1. VSi$_2$ (vanadium disilicide) [P6$_2$22], freestanding 2.32 nm (0001) film, 11-layer slab: r²SCAN (remark: magnetic here, unlike the bulk, perhaps spuriously) largest atomic moment, m$_{max}$ 1.39 Bohr magnetons, lowest site magnetic moment (largest moment taken as positive) -0.02 Bohr magnetons, net total of the atom-resolved magnetic moments (33-atom cell) 4.57 Bohr magnetons
2. InSb (indium antimonide) [F$\bar{4}$3m], cleavage fracture on (111) planes, cleaved between atomic layers 2.84 Å apart, one surface In-terminated and the other Sb-terminated: r²SCAN (remark: may depend on the slab's thickness) max. atomic magnetic moment (rigid cleavage, fully separated) 0.22 Bohr magnetons
3. CoSi2 [Fm-3m], cleavage through a sheet of N on Si sites in the (111) plane, fluorite-type structure, 2.05 N per nm² or 1 per 4 primitive cells of the plane, neutral cell, cut between atomic planes 1.53 Å apart, with Si outermost on both sides: r²SCAN (remark: r2SCAN probably overstates the clean faces' magnetism) maximum atomic moment m$_{max}$ at a rigid cleavage opening of 0.45 Å 0.88 Bohr magnetons, maximum atomic moment m$_{max}$ at a rigid cleavage opening of 0.65 Å 0.86 Bohr magnetons, maximum atomic moment m$_{max}$ at a rigid cleavage opening of 0.9 Å 0.88 Bohr magnetons, maximum atomic moment m$_{max}$ at a rigid cleavage opening of 1.4 Å 1.18 Bohr magnetons, maximum atomic moment m$_{max}$ at a rigid cleavage opening of 2.2 Å 1.27 Bohr magnetons, max. atomic magnetic moment (rigid cleavage, fully separated) 1.27 Bohr magnetons
4. Os$_2$Al$_3$ [I4/mmm], isolated [100] nanowire with a diameter of 0.75 nm, made, modeled as a periodic Al$_6$Os$_4$ cell of 10 atoms: PBEsol on rescaled r2SCAN geometries (remark: functionals differ widely on its moments) largest atomic moment, m$_{max}$ 0.10 Bohr magnetons, lowest site magnetic moment (largest moment taken as positive) -0.04 Bohr magnetons, net total of the atom-resolved magnetic moments (10-atom cell) 0.13 Bohr magnetons
5. W$_2$N (ditungsten nitride) [I4$_1$/amd], isolated [110] nanowire with a diameter of 0.48 nm, made, modeled as a periodic W$_6$N$_3$ cell of 9 atoms: r²SCAN (remark: partly reconstructed from the ideal cut; magnetic here, unlike the bulk, perhaps spuriously; functionals differ widely on its moments; another spin state competes) largest atomic moment, m$_{max}$ 0.18 Bohr magnetons, lowest site magnetic moment (largest moment taken as positive) -0.10 Bohr magnetons, net total of the atom-resolved magnetic moments (9-atom cell) 0.00 Bohr magnetons
6. CoSi (cobalt monosilicide) [P2$_1$3], freestanding 0.62 nm (110) film, N = 12 layers, Si-terminated both sides, cleaved 0.58 Å above the next mixed Co/Si layer, N coverage 3.7 nm⁻² (ordered, top face only): RPBE on rescaled r2SCAN geometries (remark: functionals differ widely on its moments) largest atomic moment, m$_{max}$ 0.60 Bohr magnetons, lowest site magnetic moment (largest moment taken as positive) -0.01 Bohr magnetons, net total of the atom-resolved magnetic moments (17-atom cell) 1.95 Bohr magnetons
7. OsSi (osmium monosilicide) [Pm$\bar{3}$m], isolated [110] nanowire with a diameter of 0.56 nm, made, modeled as a periodic Os$_4$Si$_4$ cell of 8 atoms: PBEsol on rescaled r2SCAN geometries largest atomic moment, m$_{max}$ 0.44 Bohr magnetons, lowest site magnetic moment (largest moment taken as positive) 0.00 Bohr magnetons, net total of the atom-resolved magnetic moments (8-atom cell) 1.74 Bohr magnetons